| formula | space group | method | result |
|---|---|---|---|
| monoclinic Ta₂Ba₂O₇ | #12 | r2SCAN shifted to the HSE06 gap | n(589 nm) at 23° from the a axis 1.74; principal index of refraction at λ = 589 nm with vibration direction 34° from c 1.79; n_b(589 nm) 1.80 |
| Ruddlesden–Popper Al₂Nd₂SrO₇ | - | r2SCAN shifted to the HSE06 gap | ordinary-ray index of refraction at a wavelength of 589 nm 1.96; refractive index n in the crystallographic c direction at λ = 589 nm 1.99 |